D019 Ti$_{3}$Ga, (20$\bar{2}$1) slab; DFT-PBEsol; work function φ: 4.2 eV
SrZnSb2 in Pnma, (410) surface; DFT-r2SCAN; work function φ: 3.8 eV
orthorhombic Mo3 Si3 W2 in #72, (031) slab; DFT-r2SCAN; work function φ: 4.5 eV
rhombohedral B1 Ho4 S3 in #166, (01$\bar{1}$5) slab; DFT-r2SCAN; work function φ: 2.5 eV
InTaS2 in P-6m2, (0001) surface; r²SCAN+rVV10; work function φ: 3.7 eV
tetragonal Hf1 O1 Sc3 in #123, (111) slab; r²SCAN+rVV10; work function φ: 3.9 eV
hexagonal Fe3 Sc1 Si2 in #191, (21$\bar{3}$2) slab; DFT-r2SCAN; work function φ: 4.2 eV
orthorhombic Se5 Y1 in #63, (010) slab; r²SCAN+D4; work function φ: 6.0 eV
hexagonal Fe1 Sc6 Te2 in #189, (10$\bar{1}$0) slab; DFT-r2SCAN; work function φ: 3.2 eV
hexagonal C2 Hf1 Mo1 in #194, (10$\bar{1}$0) slab; DFT-r2SCAN; work function φ: 3.6 eV
Y5N4 in P-3m1, (01-13) surface; DFT (LDA); work function φ: 2.7 eV
orthorhombic Ge1 Ir1 Nb1 in #62, (210) slab; DFT-r2SCAN; work function φ: 4.6 eV